DFT results

Task: estimate the r2SCANh result for NbLiN2 (space group P21/m).
Answer: formation energy -1.12 eV per atom

Q: What does r2SCAN give for Rb2MgI4 (space group I4/mmm)?
A: The density is 3.78 g/cm³, the energy above competing phases is 36 meV/atom and the cohesive energy is 2.66 eV/atom.

Task: estimate the r2SCAN result for KRuF6 (potassium hexafluororuthenate(V)) (space group R-3).
Answer: density 3.65 g/cm³, energy above competing phases -165 meV/atom and cohesive energy 3.94 eV/atom

Task: estimate the PBE result for Y3CaH5 (space group P4/nmm) (spin polarization neglected).
Answer: density 3.50 g/cm³, cohesive energy 3.44 eV/atom and states at Fermi level 0.43 per eV per atom

Task: estimate the r2SCAN result for tetragonal gamma-lithium aluminate.
Answer: formation energy -2.96 eV per atom
In the lab, LiAlO2 (P41212) shows a formation enthalpy of -1188.7 kJ/mol (γ, 298.15 K, solution calorimetry).

Q: What does r2SCAN+rVV10 give for Al2CdGeAs4 (space group I-42m)?
A: The formation energy is -0.36 eV per atom.

Task: estimate the r2SCAN result for AcCdInO4 (space group P21/c).
Answer: formation energy -2.28 eV per atom

Task: estimate the a test of r2SCAN's magnetic order (no splitting calculated) result for FeMnSm2O6 (space group P21/c).
Answer: mean altermagnetic splitting in HSE06 0.000 eV

Task: estimate the r2SCAN+U result for MnO (space group P63/mmc).
Answer: density 4.64 g/cm³ and energy above competing phases 16 meV/atom
Experiment gives MnO (manganosite, Fm-3m) a density of 5.364 g/cm³.

Q: What does HSE06 give for HgRb2F4 (space group Amm2)?
A: The computed least direct gap is 4.44 eV.

Task: estimate the r2SCAN linear response result for LiMnAs (space group P4/nmm) (transition: Néel).
Answer: Curie-Weiss temperature by linear response -3090 K

Task: estimate the r2SCAN+rVV10 result for Rb3AsSe4 (space group I-43m).
Answer: formation energy -0.95 eV per atom